First-principles data

r2SCAN-D4//ωB97X-D3(BJ) run on the gas-phase ion-pair formation e⁻ + Ge(MeCp)2 → Ge(MeCp)⁺ + MeCp⁻ + e⁻ (remark: not checked against measurements) finished: thermochemical threshold energy at 0 K = 6.02 eV
r2SCAN+rVV10//rev-vdW-DF2 run on reaction cyclo[CCHCHCHCH]* → CHCHCHCHC* on Si/Ti-terminated C54-TiSi2(131) (axes a < b < c) (remark: not checked against measurements) finished: reaction energy (each species adsorbed separately) = 0.42 eV